Calculated properties

Formula; Case; Method; Remark; d_min(Ru-N) across the interface [Å]; d_min(Ru-Ta) across the interface [Å]
coincidence interface of Ru(0001) with N-terminated WC-type TaN(0001); 16:13 surface unit cells, twist angle 13.9°, in-plane strain in TaN of 2.2% and 2.2%; r2SCAN meta-GGA; an idealized interface; 1.97; 2.98